crystal & space group & case & measured & functional & remark & result \\
\hline
1T-tin(IV) sulfide & - & Co$_{Sn}$, site fraction 1/9 & - & mBEEF & doubtful: it includes the strain energy of another functional's geometry & substitutional energy 1.39 eV \\
monoclinic TlInF$_{3}$ & C2/m, No. 12 & (110) surface plane, 12.5 Å thick film & - & GGA-PBEsol & - & E$_{vac}$ − E$_{VBM}$ 5.93 eV \\
monoclinic Ir$_{3}$PtGe$_{4}$ & Pm, No. 6 & As$_{Ge}$ (next to 4 Ir and 2 Pt), site fraction 1/16 & - & HSE & - & density of states N(E) averaged over approximately E$_{F}$ ± 0.4 eV 0.193 states/eV per atom \\
orthorhombic ordered Na$_{0.8}$Li$_{0.2}$I & Immm, No. 71 & (100) surface plane, 6.7 Å thick film & - & HSE12 & - & calculated electronic band gap 4.22 eV \\
tetragonal Ti$_{2}$VCN$_{2}$ & I4mm, No. 107 & - & - & vdW-DF-cx & - & density of states N(E) averaged over approximately E$_{F}$ ± 0.4 eV 0.472 states/eV per atom \\
tetragonal strontium molybdate & - & - & a = 5.39, c = 12.02 Å (tetragonal) & r²SCAN & - & lattice parameter a 5.419 Å; lattice constant c 11.99 Å \\
Li2PdSb & F-43m & neutral Sb vacancy, 32-atom cell, from the pure elements & - & r²SCAN & - & energy of formation 2.51 eV \\
Heusler HfPd$_{2}$Sn & - & (110) surface plane, 11.5 Å thick film & - & r²SCAN & - & density of states N(E) averaged over approximately E$_{F}$ ± 0.2 eV 0.566 states/eV per atom \\
monoclinic ordered In$_{0.8}$Ga$_{0.2}$P$_{0.4}$As$_{0.6}$ & C2, No. 5 & Hg$_{In}$ (next to 3 As and 1 P), site fraction 1/12 & - & GGA-PBEsol & - & substitutional energy 1.20 eV \\
monoclinic ordered In$_{0.2}$Al$_{0.8}$As$_{0.6}$Sb$_{0.4}$ & C2, No. 5 & (100) surface plane, 18.8 Å thick film & - & HSEsol & - & calculated electronic band gap 1.18 eV \\
hexagonal MgIn$_{2}$P$_{2}$ & P6$_{3}$/mmc, No. 194 & (10$\bar{1}$0) surface plane, 10.2 Å thick film & - & r²SCAN & - & WF 4.97 eV \\
monoclinic Cs$_{4}$Li$_{3}$AgTi$_{2}$Te$_{8}$ & C2, No. 5 & - & - & PET-MAD-S 1.6 (machine-learned potential) & - & transverse elastic wave velocity in the polycrystal 1.291 km/s; θ$_{D}$ from elastic constants 129.2 K \\
hexagonal Mg$_{4}$IrRhGe$_{2}$ & P$\bar{6}$m2, No. 187 & - & - & r2SCAN+SOC & doubtful: it includes the strain energy of another functional's geometry & E$_{form}$ -0.52 eV/atom \\
monoclinic Pd$_{3}$PtNi$_{6}$ & Pm, No. 6 & - & - & MACE-MPA-0 (machine-learned potential) & - & E$_{form}$ 0.03 eV/atom \\
tetragonal Fe$_{2}$RhAu & I4/mmm, No. 139 & - & - & AM05 & doubtful: it includes the strain energy of another functional's geometry & E$_{form}$ 0.08 eV/atom \\
tetragonal LaSc$_{2}$Al$_{3}$ & P4/mmm, No. 123 & - & - & HSE12s+SOC & - & calculated electronic band gap 0.00 eV \\
Ni3Bi2Se2 & C2/m & Pd substituting for Ni (site 1 of 3), 1 in 12 & - & AM05 & doubtful: it includes the strain energy of another functional's geometry & substitutional energy -0.21 eV \\
orthorhombic BiAuF$_{6}$ & Immm, No. 71 & - & - & GGA-PBEsol & - & mean atomic volume 20.1 A^3/atom \\
rhombohedral ordered CdAl$_{0.5}$In$_{1.5}$O$_{4}$ & R$\bar{3}$m, No. 166 & - & - & HSE & - & isotropic shear modulus μ (Hill approximation) 57.92 GPa; isotropic Young's modulus in the Voigt–Reuss–Hill (VRH) scheme 154.5 GPa; energy of mixing ΔE$_{mix}$ (reference states: CdIn$_{2}$O$_{4}$ and CdAl$_{2}$O$_{4}$, both in space group Fd$\bar{3}$m) 31.25 meV/atom; VRH Poisson's ratio 0.333; polycrystalline P-wave velocity 5.910 km/s; transverse elastic wave velocity in the polycrystal 2.955 km/s \\
monoclinic Y$_{4}$SiSeS$_{2}$ & P2/m, No. 10 & - & - & r²SCAN & - & density of states N(E) averaged over approximately E$_{F}$ ± 0.4 eV 0.321 states/eV per atom \\
tetragonal Zr$_{2}$AgAl & P4/mmm, No. 123 & - & - & r²SCAN & - & lattice parameter a 3.059 Å; lattice constant c 8.278 Å \\
tetragonal Sc$_{3}$RhGa$_{2}$ & P4/mmm, No. 123 & - & - & PET-OMAD-S (machine-learned potential) & - & isotropic shear modulus μ (Hill approximation) 35.28 GPa; isotropic Young's modulus in the Voigt–Reuss–Hill (VRH) scheme 94.31 GPa; C11 116.3 GPa; C12 98.06 GPa; C13 81.06 GPa; C33 115.2 GPa \\
Ca2RhPt3Si4 & C222 & Hf substituting for Ca, 1 in 6 & - & HSE & - & density of states N(E) averaged over approximately E$_{F}$ ± 0.4 eV 0.286 states/eV per atom \\
Pb2PdCl6 & P21/c & (001) surface, 12.1 Å film & - & HSE & - & average nearest-neighbor distance 2.482 Å; slab thickness between the outermost nuclei 10.80 Å; separation of the closest pair of atoms 2.301 Å \\